compound, case, method, remark, ΔE_TS (vs. separated reactants) [eV], ΔE‡ (from the adsorbed state) [eV], "TS energy on the inhibited surface relative to that on the uninhibited surface, each at its best site [eV]", reaction energy from the separated reactants to the adsorbed products [eV]
bare Ru(0001), "reaction Hf(OtBu)4 → Hf(OtBu)3* + OtBu* (Hf(OtBu)4 = tetrakis(tert-butoxo)hafnium) at a full inhibitor layer of butanal (bound by butanal → C4H7O* + ½ H2; 3.8 per nm²), 1.57 nm² cell", rev-vdW-DF2//r2SCAN+rVV10, "not checked against measurements; the inhibitors move aside, over an unknown barrier", 2.59, 3.50, 4.25, 1.10
a-SiO2 slab with 4.1 surface OH per nm², "reaction WF6 → WF5* + F* at a full inhibitor layer of acetic acid (bound by AcOH + OH* → C2H3O2* + H2O; 3.4 per nm²), less one molecule per cell,, 1.45 nm² cell", HSE06-D3(BJ)//r2SCAN+rVV10, not checked against measurements; one patch of a glass that a learned potential made; the slab has a lower form, 1.05, 1.47, 0.61, -0.14